Simulation summary

[r²SCAN+rVV10] ScF3(s) [Pm-3m], etch reaction ScF3(s) + 3 NH3(g) → Sc(NH2)3(g) + 3 HF(g): ΔE_overall per atom removed = 7.94 eV
[RPBE//r²SCAN+rVV10] (11-20) surface of α-AlF3, reaction Al* + 3 F* + 2 SiI4(g) → Al vacancy + AlFI2(g) + 2 SiFI3(g) at a top Al atom (originally bonded to 5 F), 1.39 nm² surface cell (remark: r2SCAN+rVV10 missed its lab check on which materials etch): ΔE_overall per atom removed = 1.82 eV
[RPBE//r²SCAN+rVV10] clean NiO(100) surface, reaction Ni* + 2 HCl(g) + TMEDA(g) → Ni vacancy holding 2 H + NiCl2(TMEDA)(g) (TMEDA = tetramethylethylenediamine) at a top Ni atom (originally bonded to 5 O), 1.38 nm² surface cell (remark: not checked against measurements): ΔE_overall per atom removed = -1.35 eV
[RPBE//r²SCAN+rVV10] rutile SnO2(110) fluorinated to a coverage of 9.3 F atoms/nm², reaction Sn* + 4 F* + 4 Htfac(g) → Sn vacancy + Sn(tfac)4(g) + 4 HF(g) (tfac = trifluoroacetylacetonate) at a top Sn atom (originally bonded to 5 O and 1 F), 1.29 nm² surface cell (remark: r2SCAN+rVV10 missed its lab check on which materials etch; sensitive to the slab's thickness; the last uptake includes an O atom's return to its site): ΔE_overall per atom removed = 4.47 eV
[HSE06-D3(BJ)//r²SCAN+rVV10] NiCl2(10-14) slab, reaction Ni* + 2 Cl* + 2 NH3(g) → Ni vacancy + Ni(NH2)2(g) + 2 HCl(g) at a top Ni atom (originally bonded to 5 Cl), 1.44 nm² surface cell (remark: r2SCAN+rVV10 missed its lab check on which materials etch; another spin state is close in energy): ΔE_overall per atom removed = 5.43 eV
[RPBE//r²SCAN+rVV10] (111) surface of β-PbF2, reaction Pb* + 2 F* + HBr(g) → Pb vacancy + PbFBr(g) + HF(g) at a top Pb atom (originally bonded to 7 F), 1.35 nm² surface cell (remark: r2SCAN+rVV10 missed its lab check on which materials etch; may include a rearrangement of the surface; the vacancy's form may be peculiar to r2SCAN+rVV10): ΔE_overall per atom removed = 2.39 eV
[rev-vdW-DF2//r²SCAN+rVV10] fluorinated anatase TiO2(101) at 10.3 F/nm², reaction Ti* + 4 F* + NH3(g) → Ti vacancy + TiF4(NH3)(g) at a top Ti atom (originally bonded to 4 O and 2 F), 1.16 nm² surface cell (remark: not checked against measurements): ΔE_overall per atom removed = 2.10 eV
[ωB97M-V//r²SCAN+rVV10] SnF4(001) slab, reaction Sn* + 4 F* + 2 Si(CH3)3(OCH3)(g) → Sn vacancy + SnF2(OCH3)2(g) + 2 SiF(CH3)3(g) at a top Sn atom (originally bonded to 6 F), 1.65 nm² surface cell (remark: r2SCAN+rVV10 missed its lab check on which materials etch): ΔE_overall per atom removed = 3.73 eV